## the reaction BH3* → BH2* + H* on Mo(321) precovered with 3.0 (CH3)3CN per nm², 1.67 nm² cell
harmonic transition-state theory on r²SCAN+rVV10//rev-vdW-DF2 results
remark: the same calculation in rev-vdW-DF2 missed its lab check on clean surfaces' barriers; the layer has a lower arrangement that the search missed; counts from the reactant's rearranged layer; the search may have missed a lower arrangement of the layer; any barrier to entering the layer is left out
log10 of the reactive uptake coefficient at 300 °C, excluding site blocking by the layer: 0.0